Formula, Space group, Case, Theory, Remark, Result
2H-WS2, P63/mmc, Be on W's site, HSE, -, "nearest-neighbour Be–S distance, charge state 0 2.02 Å; displacement of Be from the lattice site in charge state 0 0.81 Å; nearest-neighbour Be–S distance, charge state -1 2.02 Å; displacement of Be from the lattice site in charge state -1 0.79 Å"
pristine (001) facet of monoclinic-phase HfO2, -, "ordered monolayer of the thiol C12H23F3S (R-SH → RS* + H*, R = 12,12,12-trifluorododecyl, H* on a surface anion), Γ = 3.79 molecules nm⁻², 1/cell", BEEF-vdW on rev-vdW-DF2 geometries, this kind of calculation missed its lab check; such changes were mostly too negative, "change in work function after coating, taken as the vacuum-level step with band bending neglected 1.45 eV"
strontium nitride (Sr2N), R-3m, crystal structure from r2SCAN, HSE, "without dispersion, so weakly bound layers or chains may lie too far apart", ⟨vF⟩ 6.04 ×10⁵ m/s
wurtzite AlN co-doped with Ca (4.17% of cation sites) and Ta (2.08% of cation sites), -, "σ = 0, single SQS configuration, Al45Ca2TaN48", LDA, -, "static dielectric constant perpendicular to c at fixed strain 8.49; low-frequency dielectric constant for E ∥ c, clamped cell 10.26"
a-In-Ga-O (cation ratio In:Ga = 1:5), -, "O atom (neighbours Ga at 1.82 Å (which has 3 O), In at 2.11 Å (5 O), Ga at 2.21 Å (5 O); 2.68 Å from the defect) at an O vacancy (charge +1; the missing O was bonded to 4 Ga; nearest metals Ga at 1.9 Å, Ga at 2.1 Å, Ga at 2.4 Å, Ga at 2.4 Å and Ga at 3.2 Å)", LAK on r2SCAN geometries, not checked against measurements; a learned potential made the glass; this form is never the stable one in HSE06, ¹⁷O a_iso -68.4 MHz; ¹⁷O hyperfine principal value (smallest in magnitude) -54.3 MHz; oxygen-17 principal hyperfine parameter A of intermediate magnitude -55.0 MHz; largest-magnitude principal value of the ¹⁷O hyperfine tensor -96.0 MHz
CH3C(O)2CC(CH2)O* fragmentation step giving CH3C(O)O* + CH2C(C)O* on an Rh(211) slab, -, -, harmonic transition-state theory on optB88-vdW//rev-vdW-DF2, the same calculation in rev-vdW-DF2 missed its lab check on barriers, base-10 logarithm of the forward reaction rate constant in s⁻¹ at 200 °C 7.7; base-10 logarithm of the forward reaction rate constant in s⁻¹ at 300 °C 8.7; base-10 logarithm of the forward reaction rate constant in s⁻¹ at 400 °C 9.5; log10 of the backward rate constant in site⁻¹ s⁻¹ at 300 °C and unit coverages -5.5
amorphous In-Ga-Zn oxide (In:Ga:Zn = 1:1:2), -, "Zn atom (bonded to 4 O; to 5 O without the defect; 2.53 Å from the defect) at an O vacancy (charge +2; the missing O was bonded to 1 In, 1 Ga and 2 Zn; nearest metals Zn at 1.8 Å, In at 2.3 Å, Zn at 2.5 Å, Zn at 3.0 Å and Ga at 3.1 Å)", LAK on r2SCAN geometries, such values missed their lab check; a learned potential made the glass; includes a lasting rearrangement of the glass, ⁶⁷Zn quadrupole coupling C_Q (eQV_zz/h) 35.6 MHz
Ti_Nb substitutional defect in amorphous NbN, -, averaged over sites, r²SCAN, a learned potential made the glass, "QB(Ti) 1.63 e; QTAIM atomic volume of Ti 9.1 Å³; local magnetic moment of Ti 0.0 Bohr magnetons; d_min(Ti–X), X = any neighbouring atom 2.09 Å"
free-standing (100) slab of tetragonal (P42/nmc) ZrO2 with 4 cation layers, -, "pristine surface, indexed using lattice parameters 3.6, 3.6 and 5.2 Å", r2SCAN+rVV10, "not checked against measurements; the film left that phase as it relaxed, and what it became depends on the search", average cation Bader charge in cation layer 1 from the surface (averaged over both surfaces) 2.61 e; average cation Bader charge in cation layer 2 from the surface (averaged over both surfaces) 2.63 e
polar orthorhombic (Pca21) HfO2 with Ti on 18.8% of the cation sites, -, "stress-free, one quasi-random Hf26Ti6O64 cell, uniform polarization reversal with oxygen crossing the cation planes, through Pbcm", LDA, the same calculation in r2SCAN+rVV10 missed its lab check; real films switch at far lower fields, "intrinsic coercive field for forward switching, from the steepest slope of the energy path 15.7 MV/cm; intrinsic coercive field from the maximum slope of the switching path, backward 15.4 MV/cm"
Al2O3/4H-SiC(0001) stack, -, C atom (bonded to 3 Si at 1.87 to 1.90 Å and 1 Al at 1.99 Å; 3.0 Å from the defect's centre; 0.8 Å into the 4H-SiC from the interface at the C face (000-1) of 4H-SiC) at a C dangling bond (backed by three Si) (charge 0; spin moment 1 μB; 1.1 Å into the 4H-SiC from the interface at the C face (000-1) of 4H-SiC) in a stack, PBEsol ΔSCF on HSE06 geometries, atoms' shifts narrowly missed their lab check; one small model of the interface; the mean of any spin-split line, C 1s core-level shift (CLS) referenced to the same atom in the defect-free cell -0.05 eV
Ti2Rh intermetallic, I4/mmm, -, TASK, not checked against measurements, "ballistic conductance per unit area across the (001) plane 0.403 ×10¹⁵ S/m²; ballistic conductance per unit area across the (100) plane 0.588 ×10¹⁵ S/m²; ballistic conductance per unit area across the (110) plane 0.512 ×10¹⁵ S/m²; ballistic conductance per unit area across the (101) plane 0.568 ×10¹⁵ S/m²; ballistic conductance per unit area across the (111) plane 0.514 ×10¹⁵ S/m²; ⟨G/A⟩ in the ballistic limit, averaged over all plane normals 0.504 ×10¹⁵ S/m²"
rhodium silicide (Rh2Si), Pnma, "off-center substitutional N at the Rh site, Rh 4c site with nearest-neighbor Si at 2.39 Å", r2SCAN + defect scattering theory, not checked against measurements, "direction-averaged residual resistivity per atomic percent in the dilute limit 57.7 μΩ cm per at.%; dilute-limit defect resistivity per at.% for current along a 66.6 μΩ cm per at.%; Δρ0,b/c in the dilute limit 62.8 μΩ cm per at.%; c-axis residual resistivity per atomic percent in the dilute limit 43.8 μΩ cm per at.%"
silicon dangling bond with three oxygen back bonds near the interface between SiO2 and Si(001) (model 3), -, "3.6 Å into the amorphous SiO2 from interface 2, total charge 0, reaction: Si-H + H′2 → Si-H′ + HH′", HISS + transition-state theory with a kT/h prefactor, one path at one site in one model; the same calculation in HSE06 missed its lab check, "log10 kf (kf in s⁻¹, ZPE-corrected) at 125 °C -18.8; log10 kf (kf in s⁻¹, ZPE-corrected) at 400 °C -5.6; zero-point-corrected log10 of the reverse reaction rate in s⁻¹ at 125 °C -23.9; zero-point-corrected log10 of the reverse reaction rate in s⁻¹ at 400 °C -8.6"
"amorphous mixed oxide of indium, gallium and zinc in the atomic proportions 4:2:3", -, "O atom (neighbours Zn at 1.87 Å (which has 4 O), Zn at 1.99 Å (4 O), In at 2.03 Å (4 O)), undefected host, quenched structure no. 3, broadening width 1 eV, energies corrected to reproduce the experimental peak in ZnO", LAK with a full core hole on r2SCAN geometries, such values missed their lab check; a learned potential made the glass, "photon energy at which the O K-edge absorption cross section first reaches 0.25 Mb 530.90 eV; spectral centroid Ec of the oxygen K-edge absorption in the range 528 to 548 eV 538.47 eV; X-ray absorption peak energy Ep (O K edge, 1st of 4 peaks) 534.1 eV; hν at the 2nd of 4 O K-edge absorption maxima 536.1 eV; hν at O K-edge XAS peak 3 of 4 538.2 eV; O K-edge XAS peak position (4th of 4 peaks) 545.9 eV"
HF2⁻-induced Si–H bond rupture in SiH2(SiH3)-H (a molecular model of silicon) in aqueous media, -, "3 additional explicit water molecules, 1 M etchant, associative mechanism", PBE0-D3(BJ)/SMD//B3LYP-D4, this method missed its lab check; the change with temperature is unreliable, log10 of the Eyring rate constant per bond (s⁻¹) at 80 °C and 1 M etchant 0.9